## Mn-Pt-Zn compound MnPt2Zn8 (space group Immm), (010) surface plane, 10.5 Å thick
r2SCAN+rVV10 results
remark: not the ground state
workfunction: 4.47 eV

## Ta-W-Mo compound Ta3W2Mo (space group P4/mmm), (110) surface plane, 6.8 Å thick
r2SCAN meta-GGA results
workfunction: 4.82 eV

## Ti-Mo compound TiMo3, slab cut parallel to the (010) plane, ≈9-Å-thick layer, film plane {110} in the underlying cubic frame, outermost Ti exchanged for Ta
r2SCAN meta-GGA results
workfunction: 4.66 eV

## V4AuC2S(11-20) slab (space group P-6m2), 6.0 Å thick
r2SCAN meta-GGA results
workfunction: 4.32 eV

## La-Ni-Cu compound LaNiCu2 (space group P-1), (001) surface plane, 12.0 Å thick
AM05 results
workfunction: 3.44 eV

## Sc-Ag-Ga compound Sc2AgGa (space group P4/mmm), (110) surface plane, 9.3 Å thick
DFT-LDA results
workfunction: 3.99 eV

## Pd-In compound PdIn, slab cut parallel to the (001) plane, approximately 10 Å thick, with Cd on the outermost In sites
r2SCAN meta-GGA results
workfunction: 4.41 eV

## bct Sn(101) slab (space group I4/mmm), 7.7 Å thick
DFT (PBEsol) results
workfunction: 3.85 eV
measured: Sn (A5, I41/amd): work function 4.31 eV (photoelectric)

## zirconium rhenium sulfide (ZrReS4), 2D form
mBEEF results
workfunction: 6.05 eV

## Yb-Pb compound YbPb (space group P4/mmm), (101) surface plane, 5.5 Å thick
r2SCAN+D3(BJ) results
workfunction: 3.43 eV

## Ag-Cu compound AgCu9 (space group P4/mmm), (101) surface plane, 5.1 Å thick
HSE06 hybrid DFT results
workfunction: 4.29 eV

## titanium gallium carbide (Ti3GaC) (space group P4/mbm), (100) surface plane, 5.8 Å thick
DFT (PBEsol) results
workfunction: 2.65 eV